At the ωB97X-D3(BJ) level, gaseous PbF (name: lead monofluoride) shows a Pb-F internuclear distance of 2.056 angstrom.
At the ωB97X-D3(BJ) level, gaseous PbF3⁺ (singlet, cation of: lead trifluoride) shows a center–ligand internuclear distance R(Pb–F) of 1.929 angstrom and a θ_F-Pb-F of 120 degrees.
At the ωB97X-D3(BJ) level, gaseous PbF⁺ (singlet, cation of: lead monofluoride) shows a Pb-F internuclear distance of 1.973 angstrom.